## post-reaction complex for the gas-phase ligand metathesis SnCl4 + Al(CH3)3 → Sn(CH3)Cl3 + Al(CH3)2Cl, singlet spin state
PBE0-D3(BJ)//ωB97X-D3(BJ) results
remark: not checked against measurements
enthalpy at 298 K relative to the separated reactants: -158.6 kJ/mol

## the product complex of the gas-phase ligand exchange MoO2Br2 + Si2H6 → MoH(O)2Br + SiH3SiH2Br, singlet
ωB97M-V//ωB97X-D3(BJ) results
remark: not checked against measurements
enthalpy at 298 K relative to the separated reactants: 23.4 kJ/mol

## the reactant complex of the gas-phase abstraction Ru(Me-amd)2(CO)2 + H → Ru(CH3NC(CH2)NCH3)(Me-amd)(CO)2 + H2, doublet; Me-amd: N,N'-dimethylacetamidinate
r²SCAN-D4//ωB97X-D3(BJ) results
remark: not checked against measurements
enthalpy at 298 K relative to the separated reactants: -3.5 kJ/mol

## reactant complex (RC) of the protolysis TiBr4(g) + N2H4(g) → Ti(NH2NH)Br3(g) + HBr(g), singlet spin state
PBE0-D3(BJ)//ωB97X-D3(BJ) results
remark: not checked against measurements
enthalpy at 298 K relative to the separated reactants: -80.2 kJ/mol

## the reactant complex of the gas-phase oxidative addition Ru(tmm)(CO)2 + SiH2Cl2 → RuH(SiHCl2)(tmm)(CO)2, singlet; tmm: trimethylenemethane
ωB97M-V//ωB97X-D3(BJ) results
remark: not checked against measurements
enthalpy at 298 K relative to the separated reactants: -64.7 kJ/mol

## post-reaction complex for the gas-phase ligand metathesis MoF5 + SiH2Cl2 → MoClF4 + SiH2ClF, 2S+1 = 2
PBE0-D3(BJ)//ωB97X-D3(BJ) results
remark: not checked against measurements
enthalpy at 298 K relative to the separated reactants: -66.3 kJ/mol

## ligand-transfer intermediate in the gas-phase reaction MoO2F2 + AlI3 → MoO2FI + AlFI2, S = 0, new bonds formed and old bonds not yet broken
PBE0-D3(BJ)//ωB97X-D3(BJ) results
remark: not checked against measurements
enthalpy at 298 K relative to the separated reactants: -95.0 kJ/mol

## reactant adduct of the vapor-phase abstraction step AlH(CH3)2 + Cl → Al(CH3)2 + HCl, 2S+1 = 2
PBE0-D3(BJ)//ωB97X-D3(BJ) results
remark: not checked against measurements
enthalpy at 298 K relative to the separated reactants: -200.6 kJ/mol

## the product complex of the gas-phase ligand exchange Ru(acac)2(CO)2 + SiH2Cl2 → Ru(acac)Cl(CO)2 + SiH2ClOC(CH3)(CHC(CH3)(O)), singlet; acac: acetylacetonate
r²SCAN-D4//ωB97X-D3(BJ) results
remark: not checked against measurements
enthalpy at 298 K relative to the separated reactants: -25.0 kJ/mol

## reactant complex (RC) of the protolysis TiCl4(g) + H2O2(g) → Ti(OOH)Cl3(g) + HCl(g), singlet spin state
r²SCAN-D4//ωB97X-D3(BJ) results
remark: not checked against measurements
enthalpy at 298 K relative to the separated reactants: -36.5 kJ/mol

## reactant complex of the gas-phase ligand exchange Rh(CH2CHCHCH2)Cp + AlH3 → RhH(CH2CHCHCH2) + AlH2Cp, singlet spin state
r²SCAN-D4//ωB97X-D3(BJ) results
remark: not checked against measurements
enthalpy at 298 K relative to the separated reactants: -112.6 kJ/mol

## initial complex of ReCl5 with Si2H6 on the gas-phase ligand-exchange pathway to ReHCl4 + SiH3SiH2Cl, spin triplet
PW6B95-D3(BJ)//ωB97X-D3(BJ) (ωB97X-V for some structures) results
remark: not checked against measurements; strong spin-orbit coupling is left out
enthalpy at 298 K relative to the separated reactants: -15.9 kJ/mol